{"compound": "layered perovskite Sr2MoO4", "space_group": "I4/mmm", "system": "+1.2% shear strain between [110] and [001]", "method": "r²SCAN", "avg. NN distance r_NN [Å]": 2.135, "minimum distance from O to its nearest neighbors [Å]": 1.949, "distance from oxygen to the furthest atom in its first coordination sphere [Å]": 2.114}
{"compound": "W5TiNi2", "space_group": "P-4m2", "method": "HSEsol", "calculated VBM–CBM gap [eV]": 0.00}
{"compound": "PtFe4Ni3", "space_group": "C2", "system": "+1.5% uniaxial strain along [100]", "method": "r²SCAN", "magnetic moment [μB/atom]": 1.75}
{"compound": "Pb3ZrNb2O9", "space_group": "Cm", "method": "LAK", "average DOS within approximately ±0.4 eV of the Fermi level [states/eV per atom]": 0.314}
{"compound": "Al2O3", "space_group": "Pnma", "method": "HSE", "avg. NN distance r_NN [Å]": 1.781, "unit cell dimension a [Å]": 5.360, "b [Å]": 2.797, "mean first-shell distance ⟨R⟩ for the Al site [Å]": 2.230}
{"compound": "Ag2Cu5", "space_group": "R-3m", "method": "SevenNet-l3i5 (machine-learned potential)", "G_VRH [GPa]": 33.52, "E_VRH [GPa]": 92.28, "relative energy E_rel (reference: I4/mmm structure) [meV per atom]": 45.62, "VRH Poisson's ratio": 0.377, "polycrystalline longitudinal elastic wave velocity v_l [km s⁻¹]": 4.287, "transverse sound velocity v_t of the polycrystalline aggregate [km s⁻¹]": 1.908}
{"compound": "Ti3Se4Te2", "space_group": "P-6m2", "method": "HSE06+D3(BJ)", "calculated VBM–CBM gap [eV]": 0.00}
{"compound": "LaCr4Se8", "space_group": "R-3m", "system": "spins alternating (10-10) planes", "method": "GGA-PBEsol", "magnetic moment [μB/atom]": 0.00}
{"compound": "CrIr2Ni9", "space_group": "P4/mmm", "method": "GGA-PBEsol", "ΔH_f [eV per atom]": 0.04}
{"compound": "RhPt8", "space_group": "I4/mmm", "method": "GGA-PBEsol", "ΔH_f [eV per atom]": 0.00}
{"compound": "MnRh3Al2", "space_group": "P4/mmm", "method": "MACE-MPA-0 (machine-learned potential)", "remark": "not the ground state", "ΔH_f [eV per atom]": -0.83}
{"compound": "V2MoZrN4", "space_group": "P-6m2", "method": "MACE-MPA-0 (machine-learned potential)", "ΔH_f [eV per atom]": -0.86}
{"compound": "CrO", "space_group": "P42/mmc", "method": "MS0", "remark": "not the ground state", "average DOS within approximately ±0.2 eV of the Fermi level [states/eV per atom]": 0.247, "mean magnitude of the group velocity on the Fermi surface [10⁵ m/s]": 5.376, "near-E_F spin polarization [%]": -32.25, "largest atomic spin magnetic moment [Bohr magnetons]": 3.146}
{"compound": "CrCu4", "space_group": "I4/m", "method": "WC", "magnetic moment [μB/atom]": 0.65}
{"compound": "Ba2IrPtSe6", "space_group": "Fm-3m", "system": "at 6 GPa", "method": "r²SCAN", "volume [Å³ per atom]": 24.0}
{"compound": "Pb6CdSTe6", "space_group": "R3m", "method": "r²SCAN", "volume [Å³ per atom]": 32.6}
{"compound": "Ga2Al2NP3", "space_group": "P3m1", "method": "GGA-PBEsol", "remark": "doubtful: the gap is so narrow that the bands may be crossed or inverted", "calculated VBM–CBM gap [eV]": 0.10}
{"compound": "Cs2TaBr6", "space_group": "Fm-3m", "method": "r²SCAN", "volumetric mass density [g/cm^3]": 4.819, "avg. NN distance r_NN [Å]": 2.853, "unit cell dimension a [Å]": 10.85, "mean distance between the cesium site and the 12 closest atoms [Å]": 3.838}
{"compound": "ordered Cd0.25Mg0.75S0.75Se0.25", "space_group": "Pmm2", "method": "PET-OMAD-S (machine-learned potential)", "volume [Å³ per atom]": 23.9}
{"compound": "K2PdHg2Cl8", "space_group": "C2/m", "method": "HSE", "minimum distance from K to its nearest neighbors [Å]": 3.306, "distance from potassium to the furthest atom in its first coordination sphere [Å]": 4.085}
{"compound": "HfTi2Pt4Sb4", "space_group": "Ama2", "method": "r²SCAN", "ΔH_f [eV per atom]": -0.92}
{"compound": "AuVS2", "space_group": "R-3m", "system": "at 15 GPa", "method": "WC", "average DOS within approximately ±0.2 eV of the Fermi level [states/eV per atom]": 0.356, "mean magnitude of the group velocity on the Fermi surface [10⁵ m/s]": 4.154}
{"compound": "Sr2Zn2As3", "space_group": "C2/m", "system": "-3.6% biaxial strain in the (001) plane, other dimensions held", "method": "r²SCAN", "E_strained − E_unstrained [meV per atom]": 29.85, "average in-plane stress (σ_xx + σ_yy)/2 (tensile > 0) [GPa]": -5.833}
{"compound": "SrCa4MgS6", "space_group": "C2/m", "method": "r²SCAN", "directionally averaged hole effective mass (harmonic mean) [m_e]": 0.537, "optical transition energy (median) [eV]": 6.955}
{"compound": "CuCoSnTe4", "space_group": "Imma", "method": "AM05", "remark": "doubtful: it includes the strain energy of another functional's geometry", "ΔH_f [eV per atom]": -0.08}
{"compound": "Ca2Ag5Al2", "space_group": "P4/mmm", "method": "PBEsol+SOC", "remark": "doubtful", "average DOS within approximately ±0.2 eV of the Fermi level [states/eV per atom]": 0.476}
{"compound": "Ca2SeF2", "space_group": "P-3m1", "method": "HSE", "volume [Å³ per atom]": 18.6}
{"compound": "Hf4Fe3Pt", "space_group": "Pmmm", "method": "GGA-PBEsol", "magnetic moment [μB/atom]": 0.20}
{"compound": "cubic YOH", "space_group": "F-43m", "method": "vdW-DF3-opt1", "CBM effective mass [m_e]": 0.63}
{"compound": "Ag2MgSiO4", "space_group": "I-4", "method": "GGA-PBEsol", "CBM effective mass [m_e]": 0.35}
{"compound": "SnZrVS6", "space_group": "P3m1", "method": "rev-vdW-DF2", "ΔH_f [eV per atom]": -1.01}
{"compound": "post-perovskite Fe2O3", "system": "+2.4% biaxial strain in the (010) plane", "measured": "unstrained Fe2O3 (γ (maghemite)): saturation moment per atom 0.478 μB", "method": "r²SCAN-L", "magnetic moment [μB/atom]": 1.87}